Computed values

Compound & Case & Theory & Remark & ε(+2/0) − E$_{VBM}$, ZnO [eV] \\
\hline
near-interface oxygen vacancy in the a-Al$_2$O$_3$/ZnO(11$\bar{2}$0) stack & 0.5 Å into the amorphous Al2O3 from interface 1 & TASK & one site in one model; one charge is only metastable; a lower structure may be missing; the same calculation in HSE06 missed its lab check & 2.78 \\